Computed values

| Crystal | Space group | Method | Result |
|---|---|---|---|
| AmCr2F12 | P-1 | r2SCAN+U+rVV10 | absolute local spin moment on Cr including SOC 1.52 μB; absolute local spin moment on Am including SOC 4.42 μB; total spin magnetic moment with spin-orbit coupling 8.83 μB per formula unit |
| Y3Rh2IrZn3 | P-62m | DFT-r2SCAN | resistivity–mean free path product along the worst axis 19.5 ×10⁻¹⁶ Ω m² |
| CsS4TlY2 | P-6m2 | r2SCAN+rVV10 | number of 5p electrons per cesium atom in filled states 5.9; VBM-referenced center of mass of the occupied Cs 5p partial DOS -8.56 eV; number of 6s electrons per thallium atom in filled states 1.9; VBM-referenced center of mass of the occupied Tl 6s partial DOS -4.10 eV; number of 6p electrons per thallium atom in filled states 0.9; number of 4d electrons per yttrium atom in filled states 1.7 |
| C6H8N2O2 | P21/c | r2SCAN+rVV10 | C46 10.4 GPa |